Computed values

Compound & Space group & System & Functional & Remark & Result \\
\hline
CoPt2 & Cmcm & (001) surface, 9.5 Å film & DFT (LDA) & - & density of electronic states g(E) within roughly 0.2 eV on either side of the Fermi level 1.328 states/eV per atom; DOS spin polarization near E_F -44.06 %; highest spin moment of any atom 1.878 μB \\
cubic Laves phase LaAl2 & Fd-3m & - & r²SCAN+SOC & - & density of electronic states g(E) within roughly 0.4 eV on either side of the Fermi level 0.510 states/eV per atom \\
W6PtNi & P4/mmm & Mn incorporated on the Ni sublattice (Mn_Ni), 1 in 4 & PET-OMat-S (machine-learned potential) & doubtful: it relaxed to a cell whose proportions differ from the given one's by over 8% & substitution energy 0.5 eV \\
Ge5Si4C & Cm & neutral Si interstitial (Si_i), 30-atom cell & GFN1-xTB (tight binding) & - & density of electronic states g(E) within roughly 0.4 eV on either side of the Fermi level 0.257 states/eV per atom \\
BaSrLaFeO6 & F-43m & - & WC & not the ground state & ΔE_f -2.4 eV atom⁻¹ \\
CoPtNi5 & R3m & - & EAM (force field) & - & isotropic shear modulus μ (Hill approximation) 69.09 GPa; E_Hill 183.7 GPa; elastic tensor component C11 293.9 GPa; elastic tensor component C12 135.8 GPa; elastic tensor component C13 113.0 GPa; elastic tensor component C33 303.4 GPa \\
NbNi3(0001) & P6_3/mmc & 6.4 Å film & HSE03 & - & calculated bandgap energy 0.0 eV \\
HgSb2 & I4_1/amd & - & DFT (PBEsol) & - & average volume per atom 26 Å^3/atom \\
KLaSSe & R3m & (11-20) surface, 4.3 Å film & hybrid DFT (HSE06) & - & calculated bandgap energy 3.7 eV \\
Nb2Co2In(100) & P4/mbm & 3.5 Å film & DFT (r2SCAN) & - & WF 4.2 eV \\
β-NaFeO2-type MgSiN2 & - & Sn incorporated on the Si sublattice (Sn_Si), 1 in 8 & DFT (PBEsol) & doubtful: the cell isn't fully relaxed & substitution energy 4.0 eV \\
ordered V3W0.5Mo0.5 & Amm2 & neutral Mo vacancy (Vac_Mo), 32-atom cell, from the pure elements & MACE-MPA-0 (machine-learned potential) & - & formation energy E_f 3.3 eV \\